According to r²SCAN, the (0001) hexagonal InRuMg₂ surface (space group P6₃/mmc) (12.5 Å film) has a surface energy of 1.0 J/m².

According to r²SCAN, a sheet of Ga2TeS has a mean nearest-neighbour distance of 2.425 angstrom, a vertical height h between the lowest and highest atoms of 5.132 angstrom, a unit-cell edge length a of 3.856 angstrom, a b of 6.610 angstrom and an average nearest-neighbor distance around Te (CN = 3) of 2.641 angstrom.

According to GGA-PBEsol, the (101) tetragonal Al₅Ni₃Pt₂ surface (space group P4/mmm) (8.7 Å film) has a surface energy of 2.2 J/m².

According to SevenNet-l3i5 (machine-learned potential), Y2Sc6SbAs7 (space group Imm2) has a ΔEf of -1.3 eV atom⁻¹.

According to BEEF-vdW, the (101) tetragonal ZnAg₄Ca₅ surface (space group P4/mmm) (14.3 Å film) has an E_vac − EF of 3.4 eV.

According to HSEsol, a neutral rhodium-on-magnesium antisite in tetragonal ZnRh₂Mg (space group P4/mmm) (32-atom cell) has a N(E) within ~0.4 eV of EF of 0.425 states/eV per atom.

According to PET-OMAD-S (machine-learned potential), tetragonal Al₄RhIr₃ (space group I4/mmm) has a ΔEf of -1.0 eV atom⁻¹.

According to r2SCAN+SOC, the (100) orthorhombic NbTi₂B₄ surface (space group Immm) (7.6 Å film) has a N(E) within ~0.2 eV of EF of 0.472 states/eV per atom.

At the r2SCAN+D4 level, the (100) surface of CaAuIn (space group Pnma) (3.6 Å film) shows an E_vac − EF of 2.9 eV.

At the rev-vdW-DF2 level, the neutral zirconium self-interstitial in monoclinic InZr₄N (space group P2/m) (24-atom cell, from the pure elements) (remark: doubtful: it includes the strain energy of another functional's geometry) shows a formation enthalpy of 4.6 eV.

At the r2SCAN+D3(BJ)-ATM level, the (110) orthorhombic SnGe₃ surface (space group Pmm2) (10.6 Å film, hydrogen-capped) shows an E_vac − E_CBM of 3.6 eV.

According to r2SCAN+rVV10, rhombohedral Ni₂MgAsO₆ (space group R3) has a N(E) within ~0.4 eV of EF of 0.223 states/eV per atom, a spin polarisation near the Fermi level of 99.71 % and a max. atomic spin moment ms of 1.467 μB.